DFT results

InGaZnO4 (space group R3m) doped with 1.4×10²¹ cm⁻³ W on 11.1% of the Ga sites, crystal with separate Ga and Zn layers, neutral dopants in a periodic supercell, undoped r2SCAN lattice parameters, C_s site symmetry, without SOC
functional: TASK on r2SCAN geometries
remark: not checked against measurements; another form is close in energy, and other methods may prefer it
proportion of the CBM wavefunction residing on W: 1.2 %
CBM spin splitting (minority − majority): 0.056 eV

the aqueous cleavage of the Si-Si bond of SiH2(OH)-Si(OH)3 (a cluster model of silicon) by water, 3 further explicit waters, in pure water, an alternative to the lowest path found, associative path
functional: LC-ωPBE-D3(BJ)/SMD//B3LYP-D4
remark: this method missed its lab check
ΔG‡ at 25 °C (maximum rise in G from the reactants or any prior minimum): 134.4 kJ mol⁻¹